Computed values

SrNi [P6₃/mmc], lattice parameters set to BaNi values
functional: PBEsol+SOC
computed band-gap energy: 0.0 eV